Calculated properties

Within HISS, a (11-20)-oriented surface of ScInN2 (P3m1) (thickness t = 3.6 Å) is found to have a theoretical band gap of 2.85 eV.